At the r²SCAN level, the (120) surface of Y15RuO16(O2)8 (space group Cm) shows a surface energy of 0.9 J/m2.
At the r²SCAN level, the (111) surface of YbBr2 (space group Pbca) shows a surface energy of 0.3 J/m2.
According to r²SCAN+rVV10, TiGa₁₁Se₃₀(0 1 0) (space group P1, #1) has a surface energy of 0.1 J/m2.
According to r²SCAN, the (130) surface of Lu3Pd2Ga9 (space group Immm) has a surface energy of 1.1 J/m2.